Simulation summary

Q: What does a mean-field microkinetic model on rev-vdW-DF2 (worse than guessing on published processes) give for thermal ALD of rhodium on Rh(111) with [RhCl(CO)2]2 as the precursor, followed by O2 and then H2 (doses: 10 Pa for 2 s then 100 Pa for 10 s then 100 Pa for 10 s, with 5 s purges) (remark: this model missed its lab check; the model has no sink for the precursor's carbon, so any that stays limits growth; unlimited, CVD-like growth from an endless supply of gas)?
A: The net growth per cycle of rhodium at a deposition temperature of 300 °C is 11 atoms/nm² and the net growth per cycle of rhodium at a deposition temperature of 400 °C is 280 atoms/nm².